AcLaTl2S4 (space group P2/m) by optB86b-vdW (remark: doubtful) → me* 0.87 m0
MnAlF5 (space group Immm), +2.4% biaxial strain in the (100) plane by DFT (r2SCAN) → frequency of the lowest Γ-point optical mode (negative values denote imaginary frequencies) 82.04 cm-1